| compound | space group | theory | remark | calculated electronic band gap [eV] |
|---|---|---|---|---|
| ordered Mg0.5Cd0.5SiP2 | No. 82 | GGA-PBEsol | - | 1.3 |
| Ag2HgGaF6 | No. 12 | r²SCAN | doubtful: two programs disagree under PBEsol | 0.0 |
| Cs3AuC4N4 | No. 161 | HISS+SOC | - | 5.9 |
| Sr6SnPbNF | No. 216 | revTPSS | - | 0.0 |